Simulation summary

CaHo₂Te₂Se₂ [P2/m]
functional: HSE06
remark: 4f levels left out
calculated least direct gap: 1.65 eV
calculated band gap with spin-orbit coupling: 1.41 eV

Ba₁₅MgZr₁₂Ti₄O₄₈ [Cm]
functional: r2SCANh
magnetic moment: 0.00 μB per atom

AlZr₃N₂ [P6₃/mmc]
functional: PBEsol
volume: 14.6 Å³ per atom

Y₂Ni₂In(0 6 1) surface [Cmmm], spin polarization neglected
functional: r2SCAN
surface energy: 1.31 J/m²

Ca₇Ir₁₆NbO₄₈(1 -2 1) surface [C2/m]
functional: r2SCAN
surface energy: 0.99 J/m²

SrZn(CO₃)₂ [R-3]
functional: HSE06
calculated least direct gap: 6.83 eV
calculated band gap with spin-orbit coupling: 6.12 eV

TiV₃O₉(1 1 0) surface [P2₁/c], on: anion
functional: r2SCAN+U
adsorption energy of H on an anion: -1.28 eV

Cs₄Mg₃Cl₁₀ [Cmce]
functional: r2SCAN+rVV10
density: 3.21 g/cm³
energy above competing phases: 5 meV/atom
cohesive energy: 3.62 eV/atom

Mn₁₁Pb₈(1 0 0) surface [Pnma]
functional: RPBE
adsorption energy of N by RPBE: -1.03 eV

ErRhSn(20-21) surface [P-62m]
functional: r2SCAN
surface energy: 1.33 J/m²

Ti3Ta2C4 [C2/m]
functional: r2SCAN
formation energy: -0.88 eV per atom

Si₂Te [Cmcm]
functional: vdW-DF-cx
density: 4.02 g/cm³
energy above competing phases: 43 meV/atom
states at Fermi level: 0.19 per eV per atom

Li₅Ni₂Fe₅O₁₂ [Cm]
functional: r2SCAN+U
shear modulus: 98 GPa
Young's modulus: 242 GPa

Co₃Pt [Pm-3m]
functional: r2SCAN
volume: 12.2 Å³ per atom

Al8Si [I4/mmm]
functional: r2SCAN
elongation of the equilibrium shape: 1
flatness of the equilibrium shape: 1.02
share of the equilibrium shape on its main form of face: 49 %
mean surface energy of the equilibrium shape: 0.95 J/m²
formation energy of a 5 nm particle: 0.180 eV per atom
sphericity of the equilibrium shape: 0.95

Sn₆SiO₈ [F-43m]
functional: DD-r2SCANH with spin-orbit coupling
excess of the least direct gap over the band gap by DD-r2SCANH: 0.35 eV